First-principles data

Compound  Symmetry  Case  Functional  Remark  Result
titanium disilicide (TiSi2)  Fddd, orthorhombic  random distribution of Ag on the Ti sublattice, 19% of Ti sites, equivalent to 6.2 per 100 total lattice sites  r2SCAN on PBEsol geometries  -  approximate Ti share of the projected DOS at the Fermi level 71 %; approximate Si share of the projected DOS at the Fermi level 23 %; approximate Ag share of the projected DOS at the Fermi level 6 %
Cu2Al3  P-3m1, trigonal  randomly distributed Cu vacancies, 15% of Cu sites, equivalent to 6.0 per 100 total lattice sites  r2SCAN on PBEsol geometries  -  approximate Al share of the projected DOS at the Fermi level 41 %; approximate Cu share of the projected DOS at the Fermi level 59 %
amorphous-phase Co65Ta35  -  MQ structure, ferromagnetic initial magnetization  PBEsol  from only two cells; a learned potential made the glass  approximate Co contribution to the projected density of states at the Fermi level 80 %; approximate Ta contribution to the projected density of states at the Fermi level 20 %
tantalum (Ta)  Im-3m, cubic  random distribution of Ag on the Ta sublattice, 3.0 defects per 100 lattice sites  r2SCAN on PBEsol geometries  -  approximate Ta share of the projected DOS at the Fermi level 99 %; approximate Ag share of the projected DOS at the Fermi level 1 %